Cr on Zn's site in wurtzite ZnO (P63mc) (charge +1, spin 3/2, about Cs symmetry, nucleus: Zn with 4 O at 1.96 to 2.04 Å, 3.28 Å from the atom with the most spin, mean of 3 alike) was studied in PBEsol on HSE06 geometries, where its eQV_zz/h (⁶⁷Zn) equals 12.0 MHz and its integrated spin magnetization in the atom's Voronoi volume equals 0.006 electrons. Within DD-PBE0 on HSE06 geometries, a lithium dopant on a zinc site next to a tungsten dopant on an indium site in InGaZnO4 (P2/m) (Ga and Zn ordered in rows, charge +1, spin 1/2, on the In site with 6 O at a mean 2.19 Å, about C1 symmetry, nucleus: Zn with 4 O at 1.94 to 2.06 Å, 3.51 Å from the atom with the most spin) (remark: sensitive to the k-mesh) is found to have an eQV_zz/h (⁶⁷Zn) of 11.2 MHz and an integrated spin magnetization in the atom's Voronoi volume of 0.002 electrons.